Calculated properties

- NbPt6In (P4/mmm): PBEsol electronic DOS in a window of about ±0.4 eV centered on the Fermi energy 0.404 states/eV per atom
- L10 FeNi: PBEsol electronic DOS in a window of about ±0.4 eV centered on the Fermi energy 0.835 states/eV per atom, spin polarization around the Fermi energy -23.79 %, largest local spin magnetic moment μ_spin 2.531 μ_B, magnetocrystalline anisotropy energy (positive for an easy axis) 0.040 meV atom⁻¹, K_u 0.589 MJ/m³, μ_orb of the most magnetic element 0.052 μ_B [measured: Fe0.5Ni0.5 (alloy, Fm-3m): ordered moment = 2.54 μB (single crystal, for Fe, 300 K, disordered, neutron scattering); FeNi (L1_0, P4/mmm): magnetic anisotropy constant = 1.3 MJ/m³ (uniaxial Ku, partially ordered, order parameter 0.4)]
- TcSi (P2_13), Al(Si) center, 1 in 16: r2SCAN+SOC electronic DOS in a window of about ±0.4 eV centered on the Fermi energy 0.665 states/eV per atom
- La8PtPd5 (I-4), V(Pd)^{×} center (site 1 of 2), 28-atom cell: PBEsol electronic DOS in a window of about ±0.4 eV centered on the Fermi energy 1.016 states/eV per atom
- Mg8PdAu2 (Immm): HSEsol electronic DOS in a window of about ±0.4 eV centered on the Fermi energy 0.292 states/eV per atom
- HfPd6Zn5 (Cmmm), Hf(Zn)^{×} center (site 1 of 3), 36-atom cell: PBEsol electronic DOS in a window of about ±0.4 eV centered on the Fermi energy 0.400 states/eV per atom
- Sb6S2Se2Te5 (C2/m), As substituting for Se, 25% As: rVV10 electronic DOS in a window of about ±0.4 eV centered on the Fermi energy 0.341 states/eV per atom
- Cu5Ge (C2/m): PBEsol electronic DOS in a window of about ±0.4 eV centered on the Fermi energy 0.307 states/eV per atom
- Zr2Ru12Si7 (P-6): HSE06 electronic DOS in a window of about ±0.4 eV centered on the Fermi energy 0.544 states/eV per atom
- D022 tantalum trialuminide, As(Al) center (site 2 of 2), 1 in 27: r2SCAN electronic DOS in a window of about ±0.4 eV centered on the Fermi energy 0.238 states/eV per atom
- Sc2Pd2Ag (P4/mbm), Ni(Pd) center, 1 in 12: PBEsol electronic DOS in a window of about ±0.4 eV centered on the Fermi energy 0.682 states/eV per atom
- Ta5Rh (Cmmm), V(Ta)^{×} center (next to 8 Ta), 36-atom cell: HSE06 electronic DOS in a window of about ±0.4 eV centered on the Fermi energy 0.606 states/eV per atom
- KNi2Se2 (I4/mmm): LDA electronic DOS in a window of about ±0.4 eV centered on the Fermi energy 1.113 states/eV per atom
- molybdenum mononitride (P6_3/mmc), Na(Mo) center (site 1 of 2), 2.78% Na: LDA electronic DOS in a window of about ±0.4 eV centered on the Fermi energy 0.419 states/eV per atom
- Y2Pt3CuGe4 (C222), Ir(Pt) center (4-fold site), 1 in 9: r2SCAN+rVV10 electronic DOS in a window of about ±0.4 eV centered on the Fermi energy 0.421 states/eV per atom
- ordered Ta0.875Nb0.125 (I4/mmm), Zr(Ta) center (site 1 of 3), 7.14% Zr: r2SCAN electronic DOS in a window of about ±0.4 eV centered on the Fermi energy 1.332 states/eV per atom
- 2H-NbS2 (P63/mmc), C substituting for S, 1 in 16: rev-vdW-DF2 electronic DOS in a window of about ±0.4 eV centered on the Fermi energy 0.547 states/eV per atom
- Sc3As2S (C2/m): r2SCAN electronic DOS in a window of about ±0.4 eV centered on the Fermi energy 0.317 states/eV per atom, G_VRH 66.83 GPa, polycrystalline Young's modulus (Hill) 162.5 GPa, ν (Hill average) 0.216, aggregate compressional wave velocity V_P 6.418 km s⁻¹, polycrystalline shear wave velocity 3.865 km s⁻¹
- HfNb2WC3 (R3m), Zr(Nb) center (3-fold site), 1 in 14: HSE06 electronic DOS in a window of about ±0.4 eV centered on the Fermi energy 0.289 states/eV per atom
- HfIrRhSn (I-4m2), V(Sn)^{×} center, 32-atom cell: r2SCAN (remark: doubtful) electronic DOS in a window of about ±0.4 eV centered on the Fermi energy 0.307 states/eV per atom
- AgCuPS4 (I-4), As(P) center, 1 in 5: LDA electronic DOS in a window of about ±0.4 eV centered on the Fermi energy 0.568 states/eV per atom
- Co4Pt4NiRh5 (Pm): BEEF-vdW electronic DOS in a window of about ±0.4 eV centered on the Fermi energy 1.376 states/eV per atom, spin polarization around the Fermi energy -21.24 %, largest local spin magnetic moment μ_spin 1.902 μ_B
- YIr4Ge6 (I-42m), Y(i)^{×} center, 33-atom cell: PBEsol electronic DOS in a window of about ±0.4 eV centered on the Fermi energy 0.371 states/eV per atom
- Sr2Pd4Zn3Al (P-4m2): r2SCAN electronic DOS in a window of about ±0.4 eV centered on the Fermi energy 0.393 states/eV per atom
- Nb3SnS6 (P6_322): LDA electronic DOS in a window of about ±0.4 eV centered on the Fermi energy 0.345 states/eV per atom
- CaMgYZn (F-43m), Al substituting for Zn, 1 in 8: r2SCAN+SOC electronic DOS in a window of about ±0.4 eV centered on the Fermi energy 0.638 states/eV per atom
- Lu5Tl3 (P6_3/mcm), V(Tl)^{×} center, 32-atom cell: r2SCAN+SOC electronic DOS in a window of about ±0.4 eV centered on the Fermi energy 0.781 states/eV per atom
- Ca5In2 (C2/c), Hg(In) center, 1 in 8: vdW-DF3-opt1 electronic DOS in a window of about ±0.4 eV centered on the Fermi energy 0.738 states/eV per atom
- 1T-TiSe2 (P-3m1): TPSS electronic DOS in a window of about ±0.4 eV centered on the Fermi energy 0.338 states/eV per atom
- CuO (P42/mmc), Nb substituting for Cu, 1 in 16: r2SCAN (remark: doubtful: a missing or small moment may come from starting with too little spin, or none) electronic DOS in a window of about ±0.4 eV centered on the Fermi energy 0.594 states/eV per atom
- ThHg3 (P6_3/mmc), In(Hg) center, 1 in 18: r2SCAN electronic DOS in a window of about ±0.4 eV centered on the Fermi energy 0.560 states/eV per atom
- W9NiSi6 (C2), Si(W)^{×} center (15-fold site), 32-atom cell: r2SCAN electronic DOS in a window of about ±0.4 eV centered on the Fermi energy 0.465 states/eV per atom